Calculated properties

Formula, Theory, Remark, Pt-C distance in the transition state (breaking bond) [Å], Magnitude of the transition state's imaginary frequency (rigid slab) [cm-1], Net Bader charge on the adsorbate in the transition state [e], Zero-point correction to the forward barrier [eV]
surface reaction PtO(CH2CHCH2)_ads → PtO_ads + CH2CHCH2_ads over Pt(111), rev-vdW-DF2, DFT didn't follow the whole path, 2.21, 308, -0.32, -0.06